Calculated properties

Calculations on TaMo₅HTe₆Se₂ (space group P3₁) with DFT (r2SCAN) yield a calculated band gap of 0.00 eV.
Calculations on Sr₃Al₂N₄ (space group Pnna) with hybrid DFT (HSE06) yield a calculated band gap of 3.06 eV.